the gas-phase dissociation SnMeBr3⁻ → SnBr3⁻ + CH3 by ωB97M-V//ωB97X-D3(BJ) (remark: not checked against measurements) => ΔE_diss(0 K) 0.72 eV
gas-phase dissociation LaMeCl2⁻ → LaMeCl⁻ + Cl by ωB97M-V//ωB97X-D3(BJ) (remark: not checked against measurements) => ΔE_diss(0 K) 5.44 eV
gas-phase bond cleavage in MgF(NH2)⁻ yielding Mg(NH2) + F⁻ by ωB97M-V//ωB97X-D3(BJ) (remark: not checked against measurements) => ΔE_diss(0 K) 3.09 eV
gas-phase dissociation SnCl2(AsH3)⁻ (in loosely held pieces) → SnCl(AsH3)⁻ (as loosely held pieces) + Cl by ωB97M-V//ωB97X-D3(BJ) (remark: not checked against measurements) => ΔE_diss(0 K) 4.18 eV